DFT results

Within rVV10, Pb4H6Cl10Si4 in P-1 (at 1.5 GPa) (remark: doubtful) is found to have a directionally averaged hole effective mass (harmonic mean) of 3.330 mₑ. RbPbBr3 in R-3c was studied in r²SCAN, where its directionally averaged hole effective mass (harmonic mean) equals 0.284 mₑ. Within rVV10, C3H5N9 in P-1 (+3% biaxial strain in the (001) plane) (remark: doubtful) is found to have a directionally averaged hole effective mass (harmonic mean) of 5.529 mₑ. La3Y2LuO9 in P3m1 (-2.25% biaxial strain in the (10-10) plane, other dimensions held) was studied in SG4 (remark: doubtful), where its directionally averaged hole effective mass (harmonic mean) equals 3.694 mₑ.